Calculated properties

HfPt₅Al (#123) was studied in DFT (r2SCAN), where its C11 equals 324 GPa, its C12 equals 175 GPa, its C13 equals 161 GPa, its C33 equals 300 GPa, its C44 equals 105 GPa and its C66 equals 130 GPa. Within DFT (r2SCAN), Ti₄VRh₃ (#139) is found to have a C11 of 289 GPa, a C12 of 167 GPa, a C13 of 126 GPa, a C33 of 339 GPa, a C44 of 55.5 GPa and a C66 of 88.4 GPa.